InN (indium nitride) in I4/mmm (biaxially strained by -0.75% in the (001) plane) was studied in DFT-PBE, where its density of states within about 0.4 eV of the Fermi level equals 0.036 states/eV per atom.
Ag in Fm-3m was studied in vdW-DF-C09, where its density of states within about 0.4 eV of the Fermi level equals 0.281 states/eV per atom.
A titanium substitutional on tantalum (TiTa) (site 1 of 2) in TaSiC$_2$ in P3m1 (1 in every 8, with +1.5% equibiaxial strain parallel to (0001) in the ordered crystal's frame) was studied in DFT-PBEsol, where its density of states within about 0.4 eV of the Fermi level equals 0.242 states/eV per atom.
Within DFT (LDA), a copper substitutional on silicon ($\mathrm{Cu_{Si}}$) (next to 5 Si, 3 Ti and 2 V) in ordered TiVGe$_{0.5}$Si$_{3.5}$ in C2 (14.3% Cu doping) is found to have a density of states within about 0.4 eV of the Fermi level of 0.535 states/eV per atom.
the Cu-Al compound CuAl$_3$ in C2/m was studied in DFT-PBEsol, where its density of states within about 0.4 eV of the Fermi level equals 0.350 states/eV per atom.
Within TPSS, a neutral S-on-Se antisite in ZrWS3Se in P3m1 (24-atom cell) is found to have a density of states within about 0.4 eV of the Fermi level of 0.196 states/eV per atom.
Within DFT-PBEsol, an indium substitutional on silver (InAg) in Ag-Cu compound AgCu$_2$ in P-3m1 (1/9 substitution) (remark: doubtful) is found to have a density of states within about 0.4 eV of the Fermi level of 0.317 states/eV per atom.
Within DFT-PBEsol, alpha-nickel(II) sulfide is found to have a density of states within about 0.4 eV of the Fermi level of 0.705 states/eV per atom.
Within DFT-PBE, the La-Sn compound La$_2$Sn in P6$_3$/mmc (remark: doubtful) is found to have a density of states within about 0.4 eV of the Fermi level of 1.391 states/eV per atom.
Within DFT-PBEsol, the In-Pb compound InPb in I-4m2 is found to have a density of states within about 0.4 eV of the Fermi level of 0.569 states/eV per atom.
Hf substituting for W in Ta2WMoN4 in P-6m2 (1 in 4) was studied in DFT-PBE, where its density of states within about 0.4 eV of the Fermi level equals 0.314 states/eV per atom.
Within SCAN, a neutral germanium monovacancy (VGe) in calcium palladium germanide Ca$_2$Pd$_3$Ge in R-3m (periodic cell with 24 atoms) is found to have a density of states within about 0.4 eV of the Fermi level of 0.364 states/eV per atom.
Within DFT-PBEsol, the Ag-Al compound Ag$_3$Al$_4$ in I4/mmm is found to have a density of states within about 0.4 eV of the Fermi level of 0.313 states/eV per atom.
Within DFT-PBE, the cobalt nickel ruthenium silicide Co$_6$NiRuSi$_{16}$ in Fm-3m is found to have a density of states within about 0.4 eV of the Fermi level of 0.332 states/eV per atom.
Within DFT-PBEsol, a tin substitutional on silicon (SnSi) (site 5 of 5) in cobalt nickel silicide Co$_4$NiSi$_{10}$ in R-3m (3.33% Sn doping) is found to have a density of states within about 0.4 eV of the Fermi level of 0.269 states/eV per atom.
the Pt-Pd-Zn compound PtPdZn$_2$ in Pmmm was studied in DFT-PBE, where its density of states within about 0.4 eV of the Fermi level equals 0.207 states/eV per atom.